{"formula": "Hf2CSi", "sg": "Pmn2_1", "case": "aluminum at the silicon position, 1 of 8 replaced", "xc": "rev-vdW-DF2", "remark": "doubtful: it includes the strain energy of another functional's geometry", "substitution energy [eV]": 1.0}
{"formula": "GaP (gallium phosphide)", "case": "(110) face, 5.8 Å slab", "xc": "PET-OMat-S (machine-learned potential)", "surface energy [J/m2]": 0.8, "measured": "surface energy 1.9 J/m² (zinc-blende, (110) face)"}
{"formula": "Hf7ZrC8", "sg": "P4/mmm", "xc": "PW91", "density of states within about 0.4 eV of the Fermi level [states/eV per atom]": 0.135}
{"formula": "Ta2Pt2S5ClSe2", "sg": "P3m1", "case": "long dopant–dopant distance", "xc": "r2SCAN+rVV10", "remark": "doubtful: the cells may differ in a second way, such as a distortion that only some of them made, so their differences needn't come from the stated change", "density of states within about 0.4 eV of the Fermi level [states/eV per atom]": 0.367}
{"formula": "AlBAs2 (110) surface", "sg": "C2/m", "case": "7.0 Å slab", "xc": "DFT (LDA)", "density of states within about 0.2 eV of the Fermi level [states/eV per atom]": 0.199}
{"formula": "FeCoB2", "sg": "I-4m2", "xc": "MACE-MPA-0 (machine-learned potential)", "lowest optical phonon at the zone centre (negative if imaginary) [cm⁻¹]": 174.3}
{"formula": "4H-SiC", "sg": "P63mc", "case": "Ga substituting for Si (site 2 of 2), 1 in 16", "xc": "DFT-PBE", "remark": "doubtful: it includes the strain energy of another functional's geometry", "substitution energy [eV]": 2.6}
{"formula": "Al3Ga3PN5", "sg": "P1", "xc": "DFT (r2SCAN)", "remark": "doubtful: it includes the strain energy of another functional's geometry", "formation energy [eV/atom]": -0.9}
{"formula": "Bi3AsSb4Se6Te6", "sg": "Pm", "xc": "hybrid DFT (HSE06)", "computed band gap [eV]": 0.4}
{"formula": "Cs8Mg4SbAs3I4", "sg": "P1", "xc": "DFT (LDA)", "volume [Å³/atom]": 41}
{"formula": "HfZrO4 (HZO)", "sg": "I4_1/a", "xc": "DFT-PBEsol", "static dielectric constant": 55, "measured": "Hf0.5Zr0.5O2 (alloy, Pca21): static permittivity 36 (10 nm film, 1 kHz, zero bias, oxygen-rich (10 s ozone dose), ferroelectric, small-signal capacitance)"}
{"formula": "r-boron nitride", "sg": "R3m", "case": "sheet, 1L", "xc": "DFT-PBEsol", "ionization potential [eV]": 5.9}
{"formula": "WRuSi", "sg": "P31m", "case": "germanium at the silicon position (3-fold site), 1 of 9 replaced", "xc": "PET-OMat-S (machine-learned potential)", "substitution energy [eV]": 1.1}
{"formula": "MgCdZn2O4", "sg": "Amm2", "xc": "SevenNet-l3i5 (machine-learned potential)", "volume [Å³/atom]": 14}
{"formula": "AuSb2 (gold diantimonide)", "sg": "Pa-3", "case": "neutral antimony antisite on the gold site, 24-atom host supercell", "xc": "DFT-PBEsol", "density of states within about 0.4 eV of the Fermi level [states/eV per atom]": 0.382}
{"formula": "rock-salt tantalum carbide", "sg": "Fm-3m", "xc": "revPBE", "bulk modulus [GPa]": 322, "measured": "bulk modulus 283 GPa (rock salt, single crystal, from measured single-crystal elastic constants)"}